First-principles data

Calculations on ScCuS2 [R3m] with EV93 yield a mean electronic relative permittivity of 9.392 and a long-wavelength refractive index (mean over directions) of 3.065.
Calculations on Na5LiO6 [No. 155] with r²SCAN+D3(BJ)-ATM yield a mean electronic relative permittivity of 2.475, a long-wavelength refractive index (mean over directions) of 1.573 and a birefringence (extraordinary less ordinary index) of 0.197.
Calculations on RbTlSb2S4 [C2] with PBEsol (remark: doubtful) yield a mean electronic relative permittivity of 7.532 and a long-wavelength refractive index (mean over directions) of 2.744.
With PBEsol, we obtain for BiInO3 [Pnma] a mean electronic relative permittivity of 6.479 and a long-wavelength refractive index (mean over directions) of 2.545.
Calculations on RbAsCl4 [No. 5] with HLE16 yield a mean electronic relative permittivity of 2.507 and a long-wavelength refractive index (mean over directions) of 1.583.
With r2SCAN, we obtain for Na2InSbI5Br [No. 1] a mean electronic relative permittivity of 5.463 and a long-wavelength refractive index (mean over directions) of 2.337.
Calculations on Au2HPS4 [P1] with r2SCAN yield a mean electronic relative permittivity of 4.831 and a long-wavelength refractive index (mean over directions) of 2.198.
With r²SCAN+D3(BJ)-ATM, we obtain for MgS2 [No. 205] a mean electronic relative permittivity of 5.180, a long-wavelength refractive index (mean over directions) of 2.276 and a birefringence (extraordinary less ordinary index) of 0.000.
With r2SCAN, we obtain for zinc-blende BeS [F-43m] a mean electronic relative permittivity of 4.940, a long-wavelength refractive index (mean over directions) of 2.223 and a birefringence (extraordinary less ordinary index) of 0.000.
With r2SCAN, we obtain for Zn3CdO2S2 [No. 5] (under biaxial strain of +3% in the (001) plane) (remark: doubtful) a mean electronic relative permittivity of 5.443 and a long-wavelength refractive index (mean over directions) of 2.333.
With r²SCAN+D3(BJ)-ATM, we obtain for LaPtSbO6 [No. 149] (under biaxial strain of -1.6% in the (0001) plane) a mean electronic relative permittivity of 4.470, a long-wavelength refractive index (mean over directions) of 2.114 and a birefringence (extraordinary less ordinary index) of -0.172.
Calculations on Zn4InGaO7 [No. 194] (uniaxially strained by +3% along [1-100]) with PBEsol (remark: doubtful) yield a mean electronic relative permittivity of 4.839 and a long-wavelength refractive index (mean over directions) of 2.200.
Calculations on MgCu2SiSe4 [No. 121] with PBEsol (remark: doubtful) yield a mean electronic relative permittivity of 8.711 and a long-wavelength refractive index (mean over directions) of 2.951.
With HLE16, we obtain for Ga2AlBP4 [No. 38] (uniaxially strained by -1.5% along [010]) a mean electronic relative permittivity of 8.322 and a long-wavelength refractive index (mean over directions) of 2.885.
Calculations on Lu2Sc3In2N7 [R3m] with PBEsol (remark: doubtful) yield a mean electronic relative permittivity of 10.20 and a long-wavelength refractive index (mean over directions) of 3.193.
Calculations on BaSr2CaS4 [No. 10] with SG4 yield a mean electronic relative permittivity of 4.955 and a long-wavelength refractive index (mean over directions) of 2.226.
Calculations on Ba2AuP [No. 225] with SOGGA11 (remark: doubtful) yield a mean electronic relative permittivity of 17.21 and a long-wavelength refractive index (mean over directions) of 4.149.
Calculations on ZnCdSi2Ge2O10 [No. 5] with AK13 yield a mean electronic relative permittivity of 3.268 and a long-wavelength refractive index (mean over directions) of 1.808.
With r2SCAN, we obtain for CsPbBiBr6 [No. 149] a mean electronic relative permittivity of 3.296, a long-wavelength refractive index (mean over directions) of 1.816 and a birefringence (extraordinary less ordinary index) of -0.199.
Calculations on Ba2Cu2Cd2S5 [No. 12] (uniaxially strained by +1% along [001]) with PBEsol (remark: doubtful) yield a mean electronic relative permittivity of 7.300 and a long-wavelength refractive index (mean over directions) of 2.702.
Calculations on MgCd4S2Se3 [No. 160] with PBEsol (remark: doubtful) yield a mean electronic relative permittivity of 6.707 and a long-wavelength refractive index (mean over directions) of 2.590.
Calculations on CsRbBr2F2 [I4mm] with GAM yield a mean electronic relative permittivity of 2.783, a long-wavelength refractive index (mean over directions) of 1.668 and a birefringence (extraordinary less ordinary index) of 0.399.
Calculations on Rb4Li2BiSb [No. 38] with PBEsol (remark: doubtful) yield a mean electronic relative permittivity of 7.156 and a long-wavelength refractive index (mean over directions) of 2.675.
With r²SCAN+D3(BJ)-ATM, we obtain for Li2SrSnTe3Se [No. 8] (remark: doubtful) a mean electronic relative permittivity of 6.388 and a long-wavelength refractive index (mean over directions) of 2.527.